compound, symmetry, system, functional, remark, strain averaged over the two transverse directions [%]
ordered W0.5Mo0.5Ru3, P-6m2, -1% [0001] uniaxial strain, PBE, -, 0.264
ordered TlGaSe1.5Te0.5, P3m1, +1.2% [11-20] uniaxial strain, PBE+D3(BJ), -, -0.367
Nb2O5, Pbam, -0.5% [010] uniaxial strain, r2SCAN, -, 0.351
Li3AlH6, R-3, +3% uniaxial strain along [0001], PBEsol, -, -0.687
ordered Mg0.25Cd0.5Zn0.25S, P3m1, -0.8% [11-20] uniaxial strain, PBEsol, -, 0.275
D022 TaAl3, -, +2% [110] uniaxial strain, PBEsol, -, -0.273
alpha-Ge3N4, -, +1.2% [0001] uniaxial strain, PBEsol, -, -0.297
rhombohedral BiFeO3, R3c, -1% [11-20] uniaxial strain, PBE, not the ground state, 0.357